Calculated properties

Σ9 (111)/(-1-15)[1-10] asymmetric tilt grain boundary in CsCl-type RhAl / DFT-PBEsol (remark: not checked against measurements) / specific grain boundary energy: 1.685 J/m^2
Si2H6 adsorbed on hydroxylated anatase TiO2(001), with 4.7 terminal OH per nm², coverage 0.78 per nm², intact / r2SCAN+rVV10 (remark: the real surface's reconstruction is left out; at best metastable, as a reacted form is lower in r2SCAN+rVV10) / vacuum level shift ΔE_vac due to adsorption: -0.05 eV
amorphous In-Ga-Zn oxide (In:Ga:Zn = 1:1:2), Zn atom (bonded to 4 O; 3.65 Å from the defect) at interstitial H (charge +1; as a hydroxyl; nearest metals Zn at 2.4 Å, Zn at 2.6 Å, Zn at 2.9 Å, In at 2.9 Å and In at 3.4 Å) / LAK on r2SCAN geometries (remark: such values missed their lab check; a learned potential made the glass) / ⁶⁷Zn quadrupolar coupling constant C_Q: 17.6 MHz
scandium trialuminide (Al3Sc) [Pm-3m, no. 221], Sc_i, in an interstitial hole (non-split), lowest formation energy among the sites found / PBEsol + dilute-defect thermodynamics (remark: not checked against measurements) / apparent defect formation energy at 300 °C, stoichiometric composition: 4.48 eV / E_f^eff (300 °C, 0.2 at.% excess Al): 5.76 eV / E_f^eff (300 °C, 0.2 at.% excess Sc): 3.24 eV
the aqueous cleavage of the Ge-H bond of GeH(GeH3)2-H (a cluster model of germanium) by HF, 2 further explicit waters, etchant at 1 mol/L, direct path with no adduct / LC-ωPBE-D3(BJ)/SMD//B3LYP-D4 (remark: this method missed its lab check) / ΔG of the reactant complex vs. separated reactants (25 °C): 24.9 kJ mol⁻¹ / Gibbs free energy of activation for Ge–F bond formation, Ge–H bond cleavage and H transfer at 25 °C relative to the separated reactants: 156.5 kJ mol⁻¹ / free energy of the product complex with respect to the isolated reactants at 25 °C: 23.4 kJ mol⁻¹
gas-phase dissociative electron attachment e⁻ + SnCl3(OiPr) → SnCl2(OiPr)⁻ + Cl / PBE0-D3(BJ)//ωB97X-D3(BJ) (remark: not checked against measurements) / thermochemical onset at 0 K: -0.19 eV
a-Al2O3 with a surface OH coverage of 7.2 per nm², reaction MoOF4 → MoOF3* + F* at a full inhibitor layer of acetic acid (bound by AcOH + OH* → C2H3O2* + H2O; 5.4 per nm²), less one molecule per cell,, 1.11 nm² slab cell, gas phase at 10 Pa / transition-state theory on optB88-vdW//r2SCAN+rVV10 (remark: not checked against measurements; one patch of a glass that a learned potential made; the reference layer relaxed to a lower form; the slab has a lower form; with estimated vibrations) / log10(k/s⁻¹) from the adsorbed state at 400 °C: 2.2
Si dangling bond (three O back bonds) near the SiO2/Si(001) interface (model 2), 2.6 Å into the amorphous SiO2 from interface 1, total charge 0, reaction: Si• + H2O → Si-OH + H / HSE06 + transition-state theory with a kT/h prefactor (remark: one path at one site in one model; not checked against measurements) / order of magnitude, log10(k/s⁻¹), of the forward rate with zero-point vibrational energy correction at 125 °C: 2.3 / order of magnitude, log10(k/s⁻¹), of the forward rate with zero-point vibrational energy correction at 400 °C: 6.8 / common logarithm of the zero-point-corrected back-reaction rate in s⁻¹ at 125 °C: -5.4 / common logarithm of the zero-point-corrected back-reaction rate in s⁻¹ at 400 °C: 2.3